DFT results

Within r2SCAN+rVV10, C3H5ClN2O [P21/c] is found to have a bulk elastic modulus of 18 GPa.

Within r2SCAN, HfCoAs [Pnma] is found to have a plasma frequency of 0.83 eV, a root mean square (RMS) electron velocity on the Fermi surface of 2.33 ×10⁵ m/s, a resistivity–mean free path product (ρλ) of 183 ×10⁻¹⁶ Ω m², a lowest Drude plasma frequency of 0.68 eV, a maximum plasma frequency of 0.97 eV and a resistivity scaling figure of merit ρλ for the best axis of 133 ×10⁻¹⁶ Ω m².